InAgPdCa (F-43m) by r²SCAN => formation energy -0.49 eV atom⁻¹
PdCs2Br2Cl2 (Cmmm) by HSE => calculated smallest valence-to-conduction band separation at the same k-point 2.91 eV, bandgap calculated with spin–orbit coupling (SOC) 2.82 eV
InYK2Cl6 (R3) by r2SCAN+rVV10 => electron mass m* in the basal (ab) plane 2.1 m₀, conduction-band effective mass along c 2.0 m₀
InZn7Sr2 (P-4m2) by r²SCAN => modulus of the indium nuclear quadrupole coupling e²Qq/h 123 MHz, highest zero-field quadrupole resonance frequency of the In nuclei 20.5 MHz
MgNaRbCl4 (P2_1/m) by r2SCAN+rVV10 shifted to the HSE06 gap => long-wavelength index of refraction 1.58, ion-clamped dielectric constant 2.49, refractive index n (λ = 589 nm) 1.60, optical anisotropy Δn in the long-wavelength limit 0.011, birefringence (λ = 589 nm) 0.011, V_d 50
BiGa(SeO3)3 (P212121) by r²SCAN => modulus of the gallium nuclear quadrupole coupling e²Qq/h 16.6 MHz, highest zero-field quadrupole resonance frequency of the Ga nuclei 8.33 MHz
RbCsSiO3 (C2/m) by r²SCAN => zz component of the Cs electric-field-gradient tensor in its principal axis system 3.96 ×10²¹ V/m², η_Q(Cs) 0.02, modulus of the cesium nuclear quadrupole coupling e²Qq/h 0.328 MHz, highest zero-field quadrupole resonance frequency of the Cs nuclei 0.070 MHz, zz component of the Rb electric-field-gradient tensor in its principal axis system -4.07 ×10²¹ V/m², η_Q(Rb) 0.61
ZnCoTi (Cmcm) by r²SCAN => Bader partial charge averaged over Ti sites 1.34 e, Bader partial charge averaged over Co sites -1.11 e, Bader partial charge averaged over Zn sites -0.24 e